DFT results

inward migration of carbon at the Si/Ti-terminated (0001) surface of Ti5Si3, 2.1 C atoms/nm², from the lowest-energy site within 2.15 Å below the surface to the lowest-energy site at a depth of 2.15–4.3 Å by r2SCAN+rVV10 on rescaled rev-vdW-DF2 geometries (remark: not checked against measurements; the slab may have a lower magnetic state) → overall barrier (without zero-point energy) 3.82 eV
InAl3P4 (indium aluminum phosphide) in P-43m, Mo on the Al site, ordered alloy by r2SCAN with HSE06 band edges (remark: a further charge may be stable; a charge may not be stable) → highest stable charge 2 e